Calculated properties

| compound | space group | system | method | remark | result |
|---|---|---|---|---|---|
| fluorinated bixbyite In2O3(111), with 3.4 F per nm² | - | reaction In(tfac)3* → In vacancy + In(tfac)3(g) (tfac = trifluoroacetylacetonate) at a top In atom (originally bonded to 3 O and 3 F), 1.78 nm² cell | ωB97M-V//r2SCAN+rVV10 | not checked against measurements; a state may be metastable | desorption energy of the etch product 3.27 eV |
| zinc-blende GaAs | F-43m | interstitial Pt, charge +1, spin 1/2, about C1 symmetry, nucleus: As with 4 Ga at 2.46 to 2.54 Å and 1 Pt at 2.62 Å, 4.28 Å from the atom with the most spin | DD-PBE0 on HSE06 geometries | the isotropic part lacks core polarization | isotropic ⁷⁵As hyperfine coupling a -2.95 MHz; axial ⁷⁵As hyperfine coupling b (A∥ = a + 2b) 17.6 MHz |
| amorphous SiO₂ surface with an OH density of 4.1 nm⁻² | - | etch step (*O)2Si(OH)2 + HF(g) → (*O)2SiF(OH) + H2O(g) (HF replacing OH), at a site where one Si atom starts bonded to O at 1.60, O at 1.63, O at 1.64, O at 1.64 Å, 1.45 nm² cell | RPBE//r2SCAN+rVV10 | not checked against measurements; one patch of a glass that a learned potential made; one site of one small amorphous model; the surface is metastable, as it has a lower form | adsorption energy before reaction (negative if bound) -0.47 eV |
| the reaction Ru(CH2CHCHCH2)(PhEt)* → Ru(CH2CHCHCH)(PhEt)* + H* on Ru(0001) precovered with 7.5 NH per nm² | - | 1.59 nm² cell, PhEt: ethylbenzene | harmonic transition-state theory on rev-vdW-DF2 | this method missed its lab check on clean surfaces' barriers; an adsorbate's ring lies on the surface, and has nearly left its metal; the layer has a lower arrangement that the search missed; the barrier may be far too high, as the path may not begin at the reactant's lowest pose; may be too fast, as any rise to the separated fragments isn't counted | log10 of the forward rate constant in s⁻¹ (200 °C) 2.6; log10 of the forward rate constant in s⁻¹ (300 °C) 4.6; log10 of the forward rate constant in s⁻¹ (400 °C) 6.0 |
| amorphous SiOCN (hydrogen content 11 at.%, cell composition Si₄₀O₄₀N₁₈C₁₀H₁₄) | - | reaction Si-O + HCl → Si-Cl + H-O of one molecule with one Si-O bond, at one 1.62 Å bond picked for a low transition state, with the attacked Si bonded to 3 O and 1 N, and the leaving O to 2 Si at an angle of 111° to the bond, in the product | r2SCAN+rVV10 | the glass is a bond-switching model; the attacked bond doesn't fully break | distance from the attacked Si to the leaving O 1.83 Å; distance from the attacked Si to the molecule's Cl 2.13 Å; distance from the molecule's Cl to the transferred H 2.46 Å; distance from the leaving O to the transferred H 0.98 Å |
| layered hexagonal phase of AlN with an antimony cation fraction of 8.33%, constrained to stay flat | - | stress-free, one quasi-random Al44Sb4N48 cell | r2SCAN+rVV10 | - | effective coordination number of Al 4.5; mean bond length of Al 1.954 Å; effective coordination number of Sb 4.3; mean bond length of Sb 2.191 Å; effective coordination number of N 4.4; mean bond length of N 1.961 Å |
| wurtzite aluminium nitride | - | Sc_Al-v_N complex, charge +2, spin 1/2, about Cs symmetry, nucleus: Al with 4 N at 1.88 to 1.93 Å, 5.36 Å from the atom with the most spin, mean of 2 alike | r2SCAN on HSE06 geometries | rough, as it's sensitive to the k-mesh; the isotropic part lacks core polarization | isotropic ²⁷Al hyperfine coupling a 12.9 MHz; axial ²⁷Al hyperfine coupling b (A∥ = a + 2b) 0.75 MHz |
| ZB indium monophosphide | - | Cl_P center, neutral, Cl relaxed off the site, like an interstitial beside a vacancy | GGA-PBEsol | rough, as an atom is too loosely held to be harmonic | on-site force constant of Cl (softest direction) 0.4 eV/Å²; on-site force constant of Cl (intermediate direction) 2.8 eV/Å²; on-site force constant of Cl (stiffest direction) 6.6 eV/Å² |
| a-In–Ga–Zn–O with cation ratio In:Ga:Zn = 5:1:6 | - | O atom (bonded to 3 In and 1 Zn at 2.08 to 2.40 Å), defect-free, quenched sample 7 | HSE06 on r2SCAN geometries | such values missed their lab check; a learned potential made the glass | quadrupole coupling C_Q of ¹⁷O 3.84 MHz |
| wurtzite GaN | P63mc | Cd on Ga's site next to P on N's site, in its lowest form at each charge | DD-r2SCAN | not checked against measurements | lowest principal value of the elastic dipole (positive if it expands the crystal) (charge 0) 20.5 eV; middle principal value of the elastic dipole (positive if it expands the crystal) (charge 0) 30.1 eV; highest principal value of the elastic dipole (positive if it expands the crystal) (charge 0) 31.3 eV |
| the reaction SiO* → O* + Si* on Si-terminated Mo3Si(110) precovered with 11.8 O per nm² | - | 1.35 nm² cell | RPBE//rev-vdW-DF2 | the surface itself rearranges; the layer rearranges into a higher form than its reference, and a lower one may exist; the layer has a lower arrangement that the search missed; the barrier may be too high, as the path starts above the reactants' lowest state; the saddle has no imaginary mode on a rigid slab | activation barrier from the adsorbed reactant 1.29 eV |
| NbN | P-6m2 | In migration by the vacancy mechanism, on N's site, paired with a vacancy of N, rich limits set by the pure elements or spontaneous vacancies, ignoring other compounds | r²SCAN | this method missed its lab check; diffusion in real samples may be far faster | activation energy of diffusion with equilibrium vacancies (Nb-rich) 4.65 eV; activation energy of diffusion with equilibrium vacancies (N-rich) 7.30 eV |
| the reaction Ir(acac)(CO)2* → Ir(acac)(CO)* + CO* on Ir(211) precovered with 1.6 acac per nm² | - | 1.82 nm² cell, acac: acetylacetonate | harmonic transition-state theory on r2SCAN+rVV10//rev-vdW-DF2 | the same calculation in rev-vdW-DF2 missed its lab check on clean surfaces' barriers; the layer rearranges into a higher form than its reference, and a lower one may exist; the layer has a lower arrangement that the search missed; the search may have missed a lower arrangement of the layer; may be too fast, as any rise to the separated fragments isn't counted | log10 of the forward rate constant in s⁻¹ (200 °C) 12.7; log10 of the forward rate constant in s⁻¹ (300 °C) 12.8; log10 of the forward rate constant in s⁻¹ (400 °C) 12.8 |
| oxygen atom transfer between RuH₂(PF₃)₃ and N₂O to give RuH₂(O)(PF₃)₃ and N₂ in the gas phase | - | - | ωB97M-V//ωB97X-D3(BJ) | this method missed its lab check on activation energies; a far lower saddle may exist | activation enthalpy at 298 K (from separated reactants, singlet path) 115.6 kJ/mol |
| first-formed intermediate of the etch step in which aqueous HF₂⁻ breaks the Si-N linkage of the silicon nitride model compound Si(OH)₃-NHSiH₃ | - | 2 further explicit waters, etchant at 1 mol/L, associative path; at this point: adduct | B3LYP-D4/C-PCM | - | Si-N distance (bond to the leaving group) 1.737 Å; Si-F distance (new bond) 1.769 Å; angle between the new bond and the bond to the leaving group 88 degrees |
| gaseous In(hfac) | - | name: (hexafluoroacetylacetonato)indium | G0W0@ωB97X-D3(BJ)//ωB97X-D3(BJ) | not checked against measurements | binding energy of occupied level 20 (counted from the highest, with levels of like energy grouped) 23.8 eV; binding energy of occupied level 21 (counted from the highest, with levels of like energy grouped) 24.5 eV; binding energy of occupied level 22 (counted from the highest, with levels of like energy grouped) 24.8 eV; binding energy of occupied level 23 (counted from the highest, with levels of like energy grouped) 24.9 eV; binding energy of occupied level 24 (counted from the highest, with levels of like energy grouped) 25.6 eV; binding energy of occupied level 25 (counted from the highest, with levels of like energy grouped) 32.6 eV |
| gaseous SeH(SH) | - | name: hydrido(sulfanyl)selenium | binary-encounter-Bethe (BEB) theory on Hartree-Fock orbitals with an ωB97M-V threshold | this method missed its lab check | peak total electron-impact ionization cross section 8.65 Å² |
| InGaZnO₄ glass | - | reaction In-O + H2 → In-H + H-O of one molecule with one In-O bond, at one 2.2 Å bond picked for a low transition state, with the attacked In bonded to 5 O, and the leaving O to 2 Zn and 2 In at angles of 103°, 104° and 105° to the bond, in the product | r2SCAN+rVV10 | a learned potential made the glass; other bonds change too; reducing the cations instead may be far more favourable | Bader charge of the attacked In 1.80 e; Bader charge of the leaving O -1.27 e; Bader charge of the molecule's attacking H -0.41 e; Bader charge of the transferred H 0.62 e |
| non-crystalline In-Ga oxide of metal composition In:Ga = 1:2 | - | Ga atom (with a share of the trapped electrons; neighbours O at 1.84, 1.90 and 1.93 Å; nearest metal Ga at 2.64 Å; 1.62 Å from the defect) at an O vacancy (charge 0; the missing O was bonded to 1 In and 3 Ga; nearest metals Ga at 1.6 Å, Ga at 1.7 Å, Ga at 2.3 Å, In at 2.7 Å and Ga at 3.2 Å) | HSE06 ΔSCF on r2SCAN geometries | not checked against measurements; a learned potential made the glass | core-level Ga 2p binding-energy shift (relative to its element's mean in the defect-free film) -0.79 eV |
| structurally reorganized variant of NH₂- and NH-bearing amorphous Si₃N₄ | - | one impact of a neutral 5 eV Cl atom, incident along the normal, aimed at a point 0.1 Å from the highest Si atom, on a line that passes 0.60 Å from H 0.7 Å above the top and 0.66 Å from N at the top, slab at 0 K, at the moment of the greatest force on the projectile | r2SCAN molecular dynamics | one trajectory, not a mean; a learned potential made the glass | force on the projectile 5.4 eV/Å; distance from the projectile to the nearest Si atom 1.94 Å; depth of the projectile (below the host's highest atom, negative above it) -0.21 Å |
| clean anatase TiO₂(101) | - | N atom (bonded to 3 H, and to Ti of the surface) of intact adsorbed NH3, coverage 0.86 per nm² | r2SCAN+rVV10 | - | shortest bond length N-H 1.01 Å; longest bond length N-H 1.02 Å; bond length N-Ti (to the surface) 2.26 Å; height above the adsorbate-free surface's top heavy atom 1.3 Å |
| hafnium zirconate (HfZrO₄) | Pc | Mg_Hf-v_O complex, polar orthorhombic phase, Hf and Zr in alternate (001) planes, charge +1, spin 1/2, on the O site with 2 Hf and 1 Zr at a mean 2.11 Å, about C1 symmetry, nucleus: Mg with 6 O at 2.06 to 2.31 Å, part of the defect, 2.21 Å from the atom with the most spin | HSE | this charge is never the stable one | quadrupole coupling eQVzz/h of ²⁵Mg -9.44 MHz; field-gradient asymmetry η 0.53; net spin on the atom (in its Voronoi cell) -0.003 electrons; net s spin on the atom (in its PAW sphere) -0.001 electrons; net p spin on the atom (in its PAW sphere) -0.001 electrons |
| non-crystalline In-Ga oxide of metal composition In:Ga = 1:5 | - | hydroxyl's O at interstitial H (charge +1) | r2SCAN with a full core hole | such values missed their lab check; a learned potential made the glass; some sites include a lasting rearrangement of the glass | onset of the O K-edge absorption (where the cross-section reaches 0.25 Mb, with 1 eV broadening, calibrated to ZnO's measured peak, mean over the 9 sites where it's bonded to 1 In and 1 Ga) 533.69 eV; onset of the O K-edge absorption (where the cross-section reaches 0.25 Mb, with 1 eV broadening, calibrated to ZnO's measured peak, mean over the 4 sites where it's bonded to 1 In and 2 Ga) 533.87 eV; centroid of the O K-edge absorption (over 528 to 548 eV, with 1 eV broadening, calibrated to ZnO's measured peak, mean over 32 sites) 539.66 eV; centroid of the O K-edge absorption (over 528 to 548 eV, with 1 eV broadening, calibrated to ZnO's measured peak, lowest of 32 sites) 539.08 eV; centroid of the O K-edge absorption (over 528 to 548 eV, with 1 eV broadening, calibrated to ZnO's measured peak, highest of 32 sites) 539.95 eV; scatter (1σ) of the centroid of the O K-edge absorption (over 32 sites) 0.19 eV |
| aqueous complexation of [Zr(OH)₂(H₂O)₆]²⁺ by C₆H₆O₃ yielding [Zr(C₆H₅O₃)(OH)(H₂O)₄]²⁺ + 3 H₂O | - | ligand, in any protonation state: maltolate | ωB97M-V/C-PCM//B3LYP-D4 with no outer waters | not checked against measurements, and ωB97M-V/SMD's mean absolute error on binding constants is 9.3 log units | log10 of the equilibrium constant at 25 °C 12.1 |
| HCOO(ad) on a Mo(110) slab preloaded with 2.3 acac ligands per nm² | - | 1.75 nm² cell, acac: acetylacetonate | optB88-vdW//rev-vdW-DF2 | the same calculation in rev-vdW-DF2 missed its lab check on clean surfaces; the layer has a lower arrangement that the search missed; the clean surface's cell may differ in width | change in adsorption energy from the clean surface (positive if weaker) 0.56 eV |
| a shorted capacitor of polar (Pca21) ZrO2 (001) between W(110) electrodes | - | 8 cation planes thick, bcc W strained to fit the film, abrupt single-domain model, polarization counted from cubic fluorite, with 1/2 O added for each outermost cation at its top interface, at the bottom electrode | LDA on r2SCAN+rVV10 geometries | the same calculation in r2SCAN+rVV10 missed its lab check; includes any change in the interface's bonding | change in the electron barrier on polarization switching (pointing away from the electrode minus toward it) -0.34 eV |
| GeSe₂ glass | - | reaction Se-Se + H2 → Se-H + H-Se of one molecule with one Se-Se bond, at one 2.31 Å bond picked for a low transition state and for a low product, with the attacked Se bonded to 1 Se and 1 Ge, and the leaving Se to 1 Se and 1 Ge at an angle of 100° to the bond | PBE0-D3(BJ) on r2SCAN+rVV10 geometries | not checked against measurements; a learned potential made the glass | energy of the molecule beside the bond before it reacts (relative to the free gas and the empty glass) -0.14 eV |
| non-crystalline In-Ga oxide of metal composition In:Ga = 2:1 | - | O atom (bonded to 2 In and 2 Ga; 2.57 Å from the defect) at an O vacancy holding two H (charge 0; as two H on metals; the missing O was bonded to 4 In; nearest metals In at 2.2 Å, In at 2.2 Å, In at 2.3 Å, In at 2.4 Å and Ga at 3.7 Å) | r²SCAN | such values missed their lab check; a learned potential made the glass | quadrupole coupling C_Q of ¹⁷O 3.35 MHz; field-gradient asymmetry η 0.52 |
| fluorinated monoclinic HfO2(001), with 7.6 bridging F per nm² | - | surface Hf atom (bonded to 4 O and 2 F, and to O of the adsorbate; 1.1 Å below the adsorbate-free surface's top heavy atom) beside intact adsorbed O3, coverage 0.95 per nm² | r2SCAN ΔSCF on r2SCAN+rVV10 geometries | its lab check passed, but had no case like this; one of several forms of this termination; the surface is metastable, as it has a lower form; its calibration, in a metal, may not carry over; less sure for a transition metal in a compound | core-level Hf 4f7/2 binding energy (from the vacuum level of the adsorbate-free surface, calibrated to one measured line) 22.73 eV |
| non-crystalline In-Zn oxide of metal composition In:Zn = 5:1 | - | O atom (neighbours In at 2.08 Å (which has 5 O), In at 2.11 Å (5 O), In at 2.27 Å (6 O), In at 2.27 Å (5 O)), defect-free, quenched sample 2, 1 eV broadening, energy scale calibrated to ZnO's measured peak | LAK with a full core hole on r2SCAN geometries | such values missed their lab check; a learned potential made the glass | onset of the O K-edge absorption (where the cross-section reaches 0.25 Mb) 531.72 eV; centroid of the O K-edge absorption (over 528 to 548 eV) 538.36 eV; peak energy of the O K-edge absorption (1st of 3 peaks) 533.7 eV; peak energy of the O K-edge absorption (2nd of 3 peaks) 535.7 eV; peak energy of the O K-edge absorption (3rd of 3 peaks) 537.9 eV |
| single Cr atom adsorbed on Si(111) with a monolayer of Cl (one atop each top-layer Si atom) | - | - | rev-vdW-DF2 | the same calculation in r2SCAN+rVV10 missed its lab check on barriers; the adatom is metastable, as it's lower once it enters or rearranges the surface | hopping diffusion barrier in the easiest direction 0.109 eV |
| polar Pca2₁ phase of ZrO₂ with 12.5 cat.% La and compensating vacancies on 3.12% of O sites | - | clamped to the polar phase's (001) plane at 0% biaxial strain, in its own lowest orientation, one quasi-random Zr28La4O62 cell | r2SCAN+rVV10 | not checked against measurements; the best-oriented polar phase is strongly distorted | shortest edge of the pseudocubic cell 5.140 Å; middle edge of the pseudocubic cell 5.195 Å; longest edge of the pseudocubic cell 5.275 Å |